Simulation summary

MnFe2Pd3Ni6 (space group Pmm2) | GGA-PBE | net spin moment 1.20 μ_B/atom
pyrite-type palladium disulfide | PW91 | electronic density of states near the Fermi level (within about 0.4 eV) 0.571 states/eV per atom
LiCu3O2 (space group R-3m) | GGA-PBEsol | harmonic mean of the directional hole effective masses 0.497 m_0 | G_VRH 8.63 GPa | aggregate Young's modulus Y (VRH) 25.13 GPa | elastic modulus C11 110.3 GPa | elastic modulus C12 98.31 GPa
InSbSeTe2 (space group Cm) | PBE+D3(BJ) | crystal density 6.505 g cm⁻³ | average distance from each atom to its closest neighbor 2.865 angstrom | cell length a 19.26 angstrom | lattice constant b 4.178 angstrom | lattice parameter c 7.330 angstrom | interaxial angle β in the conventional cell 98.89 deg
Sr2CaO3 (space group P-3m1), -1.2% biaxial strain in the (0001) plane | HSEsol | calculated energy gap 4.76 eV
ZrHf3O8 (space group C222) | GGA-PBE | effective mass of electrons 0.63 m_0
PtSnS (space group P2_13), +3.38% shear strain between [110] and [001] | HSE06@PBE | calculated minimum direct band gap 1.169 eV
fcc platinum | EAM (force field) | polycrystalline longitudinal sound velocity 4.111 km/s | aggregate shear-wave velocity V_S 1.699 km/s | Debye temperature from elastic constants 231.8 K; vs experiment: longitudinal speed of sound 3.96 km/s (polycrystal, 293 K), transverse speed of sound 1730 m/s (293 K), Debye temperature 225 K (fcc, 298 K)
Mg5ZnSe6 (space group Cmmm) | MACE-MPA-0 (machine-learned potential) (remark: without LO-TO splitting) | highest phonon wavenumber at q = 0 (without LO–TO splitting) 208 cm-1
Ba2YTi3O8 (space group P4/mmm) | MACE-MPA-0 (machine-learned potential) | E_f -3.15 eV per atom
SnSi5C6 (space group P3m1) | PET-OMAD-S (machine-learned potential) | E_f 0.00 eV per atom
NbSiCSn (space group P3m1) | GGA-PBE | crystal density 6.095 g cm⁻³ | average distance from each atom to its closest neighbor 2.224 angstrom | cell length a 3.198 angstrom | lattice parameter c 15.49 angstrom | d_avg (Nb site to first-shell neighbours) 2.648 angstrom
RuCoAl2 (space group I4/mmm) | GGA-PBEsol | atomic volume 12.3 Å3/atom
In2NAs (space group P3m1) | r²SCAN | electronic density of states near the Fermi level (within about 0.2 eV) 0.167 states/eV per atom
CrNbSe4 (space group P-6m2) | rVV10 (remark: doubtful) | cell length a 3.389 angstrom | lattice parameter c 12.83 angstrom | crystal density 5.997 g cm⁻³ | average distance from each atom to its closest neighbor 2.554 angstrom
InGe2SbS5, two-dimensional (2D) nanosheet, +2.4% biaxial strain in its plane | LDA | effective mass of electrons 0.24 m_0